Computed values

orthorhombic Zn$_2$CdTe$_3$(100) surface (Cmc2$_1$, No. 36), t$_{film}$ = 19.7 Å / GAM / calculated band gap 1.48 eV
monoclinic Pb$_6$MgS$_7$(100) surface (C2/m, No. 12), t$_{film}$ = 12.9 Å / MS0 / calculated band gap 1.54 eV
monoclinic Ir$_2$VSe$_6$ (C2/m, No. 12) / N12 / calculated band gap 0.00 eV
Li2BeGeSe4 (I-4) / DFT-HSE06 / calculated band gap 2.93 eV
orthorhombic Zn$_5$NiSc$_6$(010) surface (Cmmm, No. 65), t$_{film}$ = 13.9 Å / HISS / calculated band gap 0.00 eV
tetragonal SnCd$_2$SiP$_4$(100) surface (I$\bar{4}$, No. 82), t$_{film}$ = 8.6 Å / DFT-HSE06 / calculated band gap 1.45 eV
tetragonal ordered Ga$_{0.8}$Al$_{0.2}$Sb(100) surface (I$\bar{4}$m2, No. 119), t$_{film}$ = 8.7 Å / HISS / calculated band gap 1.38 eV; vs lab value: Ga0.8Al0.2Sb (alloy, F-43m): band gap 0.94 eV (300 K, cast ingot, p-type 8.6e17 to 2.8e18 cm-3, optical)
orthorhombic Ce$_2$LiO$_3$H (Immm, No. 71) / PBEsol+SOC / calculated band gap 0.00 eV
trigonal CuAg$_8$(0001) surface (P$\bar{3}$1m, No. 162), t$_{film}$ = 6.9 Å / HSE03 / calculated band gap 0.00 eV
Nb4VC5, (110) film, about 9 Å thick ({321} on the underlying cubic axes), with Ta for the outermost Nb / DFT-HSE06 / calculated band gap 0.00 eV
cubic VKCl$_6$(110) surface (F$\bar{4}$3m, No. 216), t$_{film}$ = 13.6 Å / DFT (LDA) / calculated band gap 0.83 eV
wolframite-type VFeO$_4$(001) surface (P2/c, No. 13), t$_{film}$ = 9.5 Å / PBEsol+U (remark: not the ground state) / calculated band gap 1.52 eV; vs lab value: bulk VFeO4 (P-1): optical gap 2.1 eV